First-principles data

According to RPBE//rev-vdW-DF2, the reaction Rh(CH2CHCHCH2)(Cp)* + O* → Rh(CH2CHCHCH2)* + cyclo[CH(O)CHCHCHCH]* on Rh(211) (remark: this method puts whole depositions too far uphill) has an energy change of the surface reaction, each species adsorbed on its own of -0.61 eV.

At the RPBE//rev-vdW-DF2 level, the reaction Cu(CH3N(CH2)CH2CH(CH3)O)* → Cu* + CH3N(CH2)CH2CH(CH3)O* on Al/Cu-terminated θ-CuAl2(101) (remark: this method puts whole depositions too far uphill; the surface itself rearranges) shows an energy change of the surface reaction, each species adsorbed on its own of 0.13 eV.

At the r2SCAN on r2SCAN+rVV10 geometries level, the reaction Ge-S + NH3 → Ge-NH2 + H-S of one molecule with one Ge-S bond in a-GeS2 (at one 2.14 Å bond picked for a low transition state, with the attacked Ge bonded to 3 S, and the leaving S to 2 Ge at an angle of 100° to the bond) (remark: the same calculation in r2SCAN+rVV10 missed its lab check on reaction energies; a learned potential made the glass; the attacked bond doesn't fully break) shows an overall reaction energy from the free gas molecule and guest-free glass to the product (negative if downhill) of -0.44 eV.

At the optB88-vdW//rev-vdW-DF2 level, the reaction SiH3CH3* → SiH2CH3* + H* on Si-terminated IrSi(011) (axes b < a < c) precovered with 8.9 CH3 per nm² (1.57 nm² cell) (remark: not checked against measurements; the layer rearranges into a lower form than its reference; the layer has a lower arrangement that the search missed) shows an energy change of the surface reaction, each species adsorbed on its own of -0.57 eV.